Calculated properties

According to optB86b-vdW, the InAlAsSb (1 1 0) surface (Pmn21, orthorhombic) (t_film = 3.7 Å) (remark: doubtful: it includes the strain energy of another functional's geometry) has a γ_surf of 0.53 J/m^2.

At the optPBE-vdW level, the InGa3PAs3 (0 1 0) surface (P1, triclinic) (t_film = 6.0 Å) (remark: doubtful: it includes the strain energy of another functional's geometry) shows a γ_surf of 0.68 J/m^2.